Formula  Symmetry  Functional  Result
SrAs(11-20) slab  P-62m, hexagonal  r2SCAN+rVV10  γ_surf 0.8 J m⁻²
HgSb2S4  C2/m, monoclinic  r2SCAN+D4  average volume per atom 25 Å^3/atom
BeGaBO4  R3, rhombohedral  DFT (r2SCAN)  ΔE_f -2.5 eV per atom
Mg3AlN3  R3m, rhombohedral  DFT (r2SCAN)  average volume per atom 12 Å^3/atom